DFT results

[OFR2] YbRh2Si2 in #139, neutral rhodium vacancy, 25-atom cell (remark: doubtful): density of states within about 0.4 eV of the Fermi level = 0.398 states/eV per atom